interstitial O atom in the vicinity of the a-ZrO2/a-Al2O3 interface, 4.4 Å into the amorphous ZrO2 from interface 2, bonded to 2 O + 1 Zr at charge +2, bonded to 3 Zr at charge -2 by TASK (remark: one site in one model; a metastable level in HSE06; includes a wider rearrangement of the stack; the defect moves or rebonds away from this site; its depth differs with its charge; the same calculation in HSE06 missed its lab check) => defect level (-1/-2) above E_V of a-ZrO2 1.03 eV